First-principles data

compound; space group; system; method; remark; result
phosphorus vacancy near the interface of HfO2 with the In-terminated (001) surface of InP; -; InP side of interface 1 (upper cation-terminated (001) face, against HfO2), 8.0 Å deep, coordinated by 4 In; HSE06; "one site in one model; not converged with the cell's size; this method missed its lab check; includes rebonding"; ΔQ (+1/-1) 17.0 amu^½ Å
α-quartz SiO2; -; vacancy on the oxygen sublattice paired with carbon substituting for silicon, spin-polarized, total moment 0 μB at charge state -2 and 1 μB at charge state -3, not the lowest-energy structure but a metastable one at charge state -2; HISS; "it has rearranged away from the named sites; an unsure charge correction"; "ΔQ (-2/-3) 14.55 amu^½ Å; largest atomic displacement between the -2 and -3 charge states 1.75 Å"
diamond cubic Si; Fd-3m, #227; sodium interstitial paired with gold on a lattice site, net spin moment: 1 μB for charge +1, 0 μB for charge 0; r2SCAN; the spin is unsure; "ΔQ (+1/0) 1.53 amu^½ Å; largest atomic displacement between the +1 and 0 charge states 0.10 Å"
InGaZnO4; P2/m, #10; vacancy on the gallium sublattice paired with aluminum substituting for gallium, ordered cation arrangement, net magnetization 1 μB (q = -2), 0 μB (q = -3), local-minimum rather than ground-state structure for q = -3; HSE06; -; "ΔQ (-2/-3) 4.54 amu^½ Å; largest atomic displacement between the -2 and -3 charge states 0.34 Å"
4H-SiC; -; vacancy on the silicon sublattice paired with scandium substituting for silicon, both defects at cubic (k) sites of the Si sublattice, net magnetic moment 1 μB when the charge is 0 and 2 μB when it is -1; HSE06; "the same atoms are lower as another defect; the spin is unsure; may be a broken-symmetry spin state"; "ΔQ (0/-1) 0.93 amu^½ Å; largest atomic displacement between the 0 and -1 charge states 0.15 Å"
β-Si3N4; -; vacancy on the nitrogen sublattice paired with hafnium substituting for silicon, nitrogen site having 3 silicon neighbours, mean distance 1.74 Å, excess of spin-up over spin-down worth 1 μB at charge -2 and 0 μB at charge -3; HSE06; -; "ΔQ (-2/-3) 2.10 amu^½ Å; largest atomic displacement between the -2 and -3 charge states 0.32 Å"
sapphire (Al2O3); -; vacancy on the oxygen sublattice paired with carbon substituting for aluminum, spin-polarized, total moment 0 μB at charge state +3 and 1 μB at charge state +2, not the lowest-energy structure but a metastable one at charge state +2; DD-r²SCAN; "it has rearranged away from the named sites; one charge is never the lowest (negative U); an unsure charge correction"; "ΔQ (+3/+2) 1.88 amu^½ Å; largest atomic displacement between the +3 and +2 charge states 0.23 Å"
monoclinic HfO2; -; silicon substituting for hafnium paired with niobium substituting for hafnium, spin-polarized, total moment 1 μB at charge state 0 and 2 μB at charge state -1, not the lowest-energy structure but a metastable one at charge state 0; DD-r²SCAN; -; "ΔQ (0/-1) 1.49 amu^½ Å; largest atomic displacement between the 0 and -1 charge states 0.11 Å"
interstitial-type H defect near the interface of an orthorhombic HfO2(100) layer on non-crystalline SiO2; -; z = 0.9 Å into a-SiO2 (z = 0 at interface 1), nearest bonded atoms 1 O at q = +1 and 1 Si at q = -1; HSE06; "one site in one model; a metastable level; the H stays a proton, with its electrons on the stack's own atoms; this method missed its lab check; includes rebonding"; ΔQ (0/-1) 10.1 amu^½ Å
ordered Hf0.5Zr0.5O2; Pc, #7; titanium substituting for hafnium, net spin moment: 2 μB for charge +2, 1 μB for charge +1; HISS; the same atoms are lower as another defect; "ΔQ (+2/+1) 2.96 amu^½ Å; largest atomic displacement between the +2 and +1 charge states 0.21 Å"
beta-Ga2O3; C2/m, #12; vacancy on the oxygen sublattice paired with lithium substituting for gallium, mean bond lengths 1.91 Å to the 3 Ga neighbours of the O site and 2.00 Å to the 6 O neighbours of the Ga site, net magnetization 1 μB at charge -1 and 0 μB at charge -2, metastable configuration of charge -2; HSE06; one charge is never the lowest (negative U); "ΔQ (-1/-2) 5.77 amu^½ Å; largest atomic displacement between the -1 and -2 charge states 0.59 Å"
anatase (TiO2); -; nitrogen substituting for oxygen, net spin moment: 0 μB for charge +7, 1 μB for charge +6; HSE06; "it has rearranged away from the named sites; the same atoms are lower as another defect; one charge is never the lowest (negative U); an unsure charge correction"; "ΔQ (+7/+6) 4.51 amu^½ Å; largest atomic displacement between the +7 and +6 charge states 0.60 Å"
wurtzite AlN; P63mc; C on N's site next to a vacancy of Al, net spin 1 μB at charge +3 and 0 μB at charge +2; HISS; "it has rearranged away from the named sites; the same atoms are lower as another defect; an unsure charge correction"; "ΔQ (+3/+2) 2.15 amu^½ Å; largest atomic displacement between the +3 and +2 charge states 0.29 Å"
MgO; Fm-3m; C on O's site, net spin 1 μB at charge +5 and 0 μB at charge +4; HSE06; "it has rearranged away from the named sites; one charge is never the lowest (negative U); an unsure charge correction"; "ΔQ (+5/+4) 1.37 amu^½ Å; largest atomic displacement between the +5 and +4 charge states 0.14 Å"
GeO2/Ge(111) interface with a nearby oxygen vacancy; -; 2-coordinated site (all Ge) in amorphous GeO2, 0.6 Å away from interface 1; HSE06; "one site in one model; one charge is only metastable; not converged with the cell's size; this method missed its lab check; includes rebonding"; ΔQ (+2/0) 24.8 amu^½ Å
bixbyite In2O3; Ia-3; Te on O's site, net spin 1 μB at charge +1 and 0 μB at charge 0; HSE06; one charge is never the lowest (negative U); "ΔQ (+1/0) 6.00 amu^½ Å; largest atomic displacement between the +1 and 0 charge states 0.36 Å"
interstitial H near the interface of HfO2 on GaN(0001); -; 1.1 Å into the amorphous HfO2 from interface 1, the Ga face, (0001), of GaN against HfO2, bonded to 1 O at charge +1, bonded to 1 Ga + 1 Hf at charge -1; HSE06; "one site in one model; one charge is only metastable; the glass itself may hold the carrier; its depth differs with its charge; this method missed its lab check; includes rebonding"; ΔQ (+1/-1) 22.9 amu^½ Å
cubic Sc2O3; Ia-3, #206; nitrogen substituting for oxygen, net spin moment: 1 μB for charge 0, 0 μB for charge -1; HISS; -; "ΔQ (0/-1) 1.69 amu^½ Å; largest atomic displacement between the 0 and -1 charge states 0.12 Å"
zinc-blende GaP; -; tin substituting for phosphorus, net spin moment: 1 μB for charge 0, 0 μB for charge -1; HSE06; -; "ΔQ (0/-1) 1.95 amu^½ Å; largest atomic displacement between the 0 and -1 charge states 0.11 Å"
rutile SnO2; P42/mnm; Os on Sn's site, net spin 3 μB at charge +1 and 2 μB at charge 0; DD-r²SCAN; -; "ΔQ (+1/0) 1.46 amu^½ Å; largest atomic displacement between the +1 and 0 charge states 0.07 Å"
alpha-GaN; -; vacancy on the gallium sublattice paired with beryllium substituting for gallium, spin-polarized, total moment 3 μB at charge state -1 and 2 μB at charge state -2, not the lowest-energy structure but a metastable one at charge state -2; HSE06; the spin is unsure; "ΔQ (-1/-2) 1.70 amu^½ Å; largest atomic displacement between the -1 and -2 charge states 0.13 Å"
monoclinic ZrO2; P2_1/c, #14; iron substituting for zirconium, net spin moment: 6 μB for charge +2, 5 μB for charge +1; DD-r²SCAN; -; "ΔQ (+2/+1) 2.47 amu^½ Å; largest atomic displacement between the +2 and +1 charge states 0.13 Å"
N vacancy near the interface of SiO2 on polar Al0.25Ga0.75N surfaces; -; 0.7 Å into the Al0.25Ga0.75N from interface 2, the N face, (000-1), of Al0.25Ga0.75N against SiO2, at a site bonded to 1 Al + 2 Ga + 1 Si; HSE06; "one site in one model; a metastable level; the defect moves or rebonds away from this site; includes a wider rearrangement of the stack; its rebonding leaves an atom further out short of a bond; this method missed its lab check; includes rebonding"; ΔQ (+2/+1) 12.3 amu^½ Å